Simulation summary

simple cubic Bi (#221)
functional: PBE+D3(BJ)
elastic stiffness constant C44: 4.75 GPa

WCrN (#129)
functional: MACE-MPA-0 (machine-learned potential)
elastic stiffness constant C44: 45.09 GPa
polycrystalline Poisson's ratio ν (Hill average): 0.359
longitudinal wave speed c_L in a polycrystal: 5.134 km s⁻¹
S-wave velocity of the polycrystalline material: 2.405 km s⁻¹
Debye temperature from elastic constants: 363.2 K

FeAu2Ni (P4/mmm)
functional: PET-OMat-S (machine-learned potential)
remark: not the ground state
elastic stiffness constant C44: 75.57 GPa

Li₂TaPO₆ (#83)
functional: PET-OMAD-S (machine-learned potential)
elastic stiffness constant C44: 102.5 GPa